First-principles data

According to v2-sregTM, rhombohedral CuSn$_{2}$Sb (R-3m) has a density of electronic states g(E) within roughly 0.2 eV on either side of the Fermi level of 0.473 states/eV per atom and a mean magnitude of the group velocity on the Fermi surface of 9.509 10⁵ m/s.
According to r2SCAN+D4, tetragonal Cs$_{2}$TeI$_{4}$ (I4/mmm) has a hole effective mass m$_{h}$* harmonically averaged over directions of 4.071 m0.
According to PBEsol, D022 VNi3 (I4/mmm) has a frequency of the lowest Γ-point optical mode (negative values denote imaginary frequencies) of 214.3 cm-1.
According to PBEsol, KNaCdSe2 (I-4m2) has an elastic tensor component C$_{13}$ of 10.14 GPa, an elastic tensor component C$_{33}$ of 36.39 GPa, an elastic tensor component C$_{44}$ of 0.34 GPa and a ν (Hill average) of 0.387.